According to r2SCAN+rVV10, a substrate-free film of 3 cation layers cut parallel to (0001) from a wurtzite-type GaN crystal (P63mc) (adsorption of OH⁻ at the positive polar face and H⁺ at the opposite face, each at an areal density of 3 per 35 Å², 2×2 cell) (remark: not checked against measurements) has an average M–(μ_3-NH) bond length at the P+ surface of 2.05 Å, a mean q_Bader of NH bound to 3 cations (P+ surface) of -1.05 e, an average M–(μ_2-NH2) bond length at the P+ surface of 2.06 Å and a mean q_Bader of NH2 bound to 2 cations (P+ surface) of -0.54 e.